Computed values

- Ba5Ta4O15 (P-3m1): r²SCAN E_f -3.3 eV/atom
- C18H12Lu2O14 (P-1): r²SCAN+rVV10 E_f -1.0 eV/atom
- Mg0.5Ni1.5V2O7 (P21/c), substitutionally disordered alloy: r²SCAN+U E_f -2.2 eV/atom
- Ba0.75Sr0.25Bi2Ta2O9 (I4/mmm), substitutionally disordered alloy: r²SCAN (remark: The cell didn't keep the structure that is given, since the atoms of one kind of site moved 0.51 Å together, so its values are those of a distorted form) E_f -2.6 eV/atom
- zinc indium fluoride ZnIn2F4 (P21/m): r²SCAN+rVV10 E_f -2.1 eV/atom
- yttrium iron carbide Y2Fe17C3 (R-3m): r²SCAN E_f -0.1 eV/atom
- Gd3Nb0.5Sb0.5O7 (Cmcm), substitutionally disordered alloy: r²SCAN (remark: The cell didn't keep the structure that is given, since the atoms of one kind of site moved 0.18 Å together, so its values are those of a distorted form) E_f -3.4 eV/atom
- Ba0.629Sr0.371O2 (I4/mmm), substitutionally disordered alloy: r²SCAN E_f -2.1 eV/atom
- CrIrTe4 (C2/m): r²SCAN+rVV10 E_f -0.3 eV/atom
- hafnium nickel phosphide Hf2NiP (P21/m): r²SCAN E_f -1.0 eV/atom
- cubic perovskite BaMoO3 (Pm-3m): r²SCAN E_f -2.6 eV/atom [measured: formation enthalpy = -289 kcal/mol, or -2.506 eV/atom (298 K)]
- Zn2MoO4(Se0.5Te0.5O3) (P21), substitutionally disordered alloy: r²SCAN E_f -1.7 eV/atom